PBE+D3(BJ) run on beta-silicon nitride(0001) slab, slab thickness = 5.9 Å finished: electron affinity = 3.83 eV; vs expt.: Si3N4 (amorphous): electron affinity 2.1 eV
PBE0@PBE run on ZnSiN2 (zinc silicon nitride) (#156), (11-20)-oriented surface, slab thickness = 4.6 Å finished: electron affinity = 3.73 eV
HSE06@PBE run on MgZn3S2Se2(11-20) slab (#156), slab thickness = 9.8 Å finished: electron affinity = 3.22 eV
DFT-PBE run on rock-salt strontium sulfide(110) slab, slab thickness = 8.6 Å finished: electron affinity = 1.99 eV
PBE+D3(BJ) run on BiSbSeTe2 (#160), free-standing 2D crystal, 1-layer slab (remark: doubtful) finished: electron affinity = 4.12 eV
DFT-PBEsol run on MgGeN2 (magnesium germanium nitride) (#166), (11-20)-oriented surface, slab thickness = 7.4 Å finished: electron affinity = 3.99 eV
revPBE+D3(BJ) run on ordered GaAs0.5Sb0.5(11-20) slab (#156), slab thickness = 4.2 Å finished: electron affinity = 3.50 eV
RPBE run on O3-NaScO2(11-20) slab (#166), slab thickness = 4.7 Å finished: electron affinity = 1.07 eV
PBE+D3(BJ) run on W3MoS6Se2 (#8), free-standing 2D crystal, 2-layer (remark: doubtful) finished: electron affinity = 4.33 eV
HSE06@PBE run on PAsO4 (#62), free-standing 2D crystal, 2-layer finished: electron affinity = 4.11 eV
r2SCAN+rVV10 run on MoSSe (#8), free-standing 2D crystal, 5-layer (remark: doubtful) finished: electron affinity = 4.47 eV
PW91 run on Ge3Si2C (Imm2), (100) surface, 3.6 Å film finished: electron affinity = 4.10 eV
DFT-PBEsol run on AlN (aluminum nitride), free-standing 2D crystal finished: electron affinity = 2.44 eV
PBE+D3(BJ) run on InSbSTe2 (#160), free-standing 2D crystal, 2-layer (remark: doubtful) finished: electron affinity = 4.83 eV
DFT (LDA) run on In2SeS (R3m), sheet, 3 layers (remark: doubtful) finished: electron affinity = 5.35 eV
vdW-DF-C09 run on ordered Zr0.5Ti0.5O2(001) slab (#4), slab thickness = 10.3 Å finished: electron affinity = 1.53 eV